Calculated properties

When zircon-type LuVO4 (I41/amd, No. 141) (temperature: 300) is calculated with Boltzmann equation in PET-MAD, on a structure that the potential relaxed and DFT didn't, the mean phonon thermal conductivity κph at 300 K from the Peierls-Boltzmann equation with a learned interatomic potential is 6.58 W m-1 K-1, the largest principal value of the lattice thermal conductivity tensor at 300 K (machine learning interatomic potential, phonon BTE) is 8.50 W m-1 K-1, the smallest principal value of the MLIP-based BTE lattice thermal conductivity tensor at 300 K is 5.62 W m-1 K-1, the ratio of maximum to minimum directional lattice thermal conductivity at 300 K from the Boltzmann transport equation with a machine learning interatomic potential is 1.51, the mean phonon thermal conductivity κph at 300 K for isotopically pure material (Boltzmann transport, machine-learned force field) is 6.59 W m-1 K-1 and the phonon ⟨Γ/ω⟩ at 300 K (MLIP, BTE) is 2.30 %. Measurements on it find a thermal conductivity of 9.77 W/(m K) (zircon type, along c). We ran DFT-r2SCAN on Na3Rh4Ga4 (I-43m, No. 217) (spin-orbit: if heavy) and found that its ρ(300 K) for 8 nm × 8 nm wire (r2SCAN, SOC-corrected where applicable) is 98.9 μΩ cm. We ran DFT-HSE06 on NaV3O7 (Pmmn, No. 59) and found that its calculated Eg^dir is 2.56 eV, its volumetric mass density is 3.30 g/cc and its E_compound − E_competing phases is 10 meV per atom. When delafossite CuFeO2 (R-3m) (double counting: following, bands: pbesol, kelvin: 600) is calculated with PBEsol+DMFT at 600 K with no U on the anions, the DMFT magnetic-ion character of the band-edge states (lesser of the two edge values, 0 if there is no gap or a broad band defines it) is 15 %.